DFT results

polar orthorhombic O2Zr, F_O, site 4a at 0.13 0.43 0.36 | r²SCAN with HSE06 band edges (remark: further charges may be stable) | emission bandwidth at room temperature for hole capture by a center of charge 0: 0.58 eV
Al2S4Zn (space group Fd-3m), S_Al | r²SCAN with HSE06 band edges | emission bandwidth at room temperature for hole capture by a center of charge 0: 0.48 eV
Mg2(BO3)F (space group Pnma), Li on Mg's site, site 4c at 0.13 0.25 0.57 | r²SCAN with HSE06 band edges (remark: further charges may be stable) | PL band width W(300 K) for electron capture by the 0 state: 0.89 eV
fergusonite LuNbO4, Ti_Nb | r²SCAN with HSE06 band edges | PL band width W(300 K) for electron capture by the 0 state: 0.66 eV
GaAl3N4 (space group Cm), interstitial N | r²SCAN with HSE06 band edges | PL band width W(300 K) for electron capture by the 0 state: 0.73 eV
ordered BaSe0.8S0.2 (space group Immm), Vac_S | r²SCAN+rVV10 with HSE06 band edges (remark: further charges may be stable) | emission bandwidth at room temperature for hole capture by a center of charge +1: 0.43 eV
O3ScY (space group P63cm), Vac_Y, site 4b at 1/3 2/3 0.04 | r²SCAN with HSE06 band edges | PL band width W(300 K) for electron capture by the -2 state: 0.68 eV
Bi2Mg4O9 (space group P-3c1), Gd_Bi | r²SCAN with HSE06 band edges (remark: further charges may be stable) | emission bandwidth at room temperature for hole capture by a center of charge -1: 0.38 eV
4H-CSi, substitutional vanadium impurity at the carbon site, site 2a at 0 0 0.19 | hybrid DFT (HSE06) | emission bandwidth at room temperature for hole capture by a center of charge 0: 0.39 eV
Ba3Lu4O9 (space group R3), F_O, site 9b at 0.0 0.54 0.58 | r²SCAN with HSE06 band edges | emission bandwidth at room temperature for hole capture by a center of charge 0: 0.50 eV
orthorhombic SiSr2 (space group Pnma), Vac_Si | r²SCAN with HSE06 band edges (remark: further charges may be stable) | emission bandwidth at room temperature for hole capture by a center of charge +1: 0.21 eV
ferroelectric LiNbO3, Vac_O | hybrid DFT (HSE06) (remark: further charges may be stable) | emission bandwidth at room temperature for hole capture by a center of charge +1: 0.71 eV
As4Ga4SZn (space group R3m), substitutional vanadium impurity at the zinc site | r²SCAN with HSE06 band edges | PL band width W(300 K) for electron capture by the +1 state: 0.30 eV
Ba4Sb4Ti (space group P42/nmc), Ba_i | r²SCAN+rVV10 with HSE06 band edges (remark: further charges may be stable) | PL band width W(300 K) for electron capture by the +2 state: 0.24 eV
GaNbO4 (space group C2/m), Mg_Ga | r²SCAN with HSE06 band edges | PL band width W(300 K) for electron capture by the 0 state: 0.74 eV
cubic La2O3, Vac_O | hybrid DFT (HSE06) | emission bandwidth at room temperature for hole capture by a center of charge +1: 0.51 eV